At the HSE06+D3(BJ) level, Bi1 Mo1 Sb1 (I4/mmm) shows a near-Fermi-level density of states (DOS, window half-width ≈ 0.2 eV) of 0.389 states/eV per atom.
According to OFR2, WIrCu (P4/nmm) (on the lattice of RuIrCu) has a near-Fermi-level density of states (DOS, window half-width ≈ 0.2 eV) of 0.646 states/eV per atom.
According to mBEEF, Mg1 Pd5 (P-62m) (remark: doubtful) has a near-Fermi-level density of states (DOS, window half-width ≈ 0.2 eV) of 1.186 states/eV per atom.
At the OFR2 level, Co1 Fe2 (I4/mmm) (at 16 GPa) shows a near-Fermi-level density of states (DOS, window half-width ≈ 0.2 eV) of 0.472 states/eV per atom, an average vF of 4.794 10⁵ m/s, a spin polarization near the Fermi level of -44.71 % and a largest local spin magnetic moment μ_spin of 2.609 μB.
At the MS0 level, As3 Sc4 Te1 (Cmmm) shows a near-Fermi-level density of states (DOS, window half-width ≈ 0.2 eV) of 0.257 states/eV per atom.
At the SCAN level, ε1-Cu3Ge (Pmmn) (+3% biaxial strain in the (010) plane, other dimensions held) shows a near-Fermi-level density of states (DOS, window half-width ≈ 0.2 eV) of 0.282 states/eV per atom.
At the HSEsol level, Mo1 Ta2 W1 (P4mm) shows a near-Fermi-level density of states (DOS, window half-width ≈ 0.2 eV) of 0.485 states/eV per atom and an average vF of 8.292 10⁵ m/s.
According to SG4, Mg6 N1 Zn2 (P4/mmm) has a near-Fermi-level density of states (DOS, window half-width ≈ 0.2 eV) of 0.285 states/eV per atom.
According to r2SCAN+D3(BJ)+SOC, Pt1 Ru2 (R32) has a near-Fermi-level density of states (DOS, window half-width ≈ 0.2 eV) of 1.059 states/eV per atom.
According to LDA, Al2 Co1 Y1 (Cmcm) has a near-Fermi-level density of states (DOS, window half-width ≈ 0.2 eV) of 0.782 states/eV per atom.
According to HSE12s, Al1 Ge1 Mn2 (I4mm) (on the lattice of Mn2GaGe) (remark: doubtful: it relaxed to a cell whose proportions differ from the given one's by over 8%) has a near-Fermi-level density of states (DOS, window half-width ≈ 0.2 eV) of 0.363 states/eV per atom and an average vF of 3.890 10⁵ m/s.
According to HISS, C1 Nb2 Sb1 (P63/mmc) (on the lattice of Hf2CSb) has a near-Fermi-level density of states (DOS, window half-width ≈ 0.2 eV) of 0.508 states/eV per atom.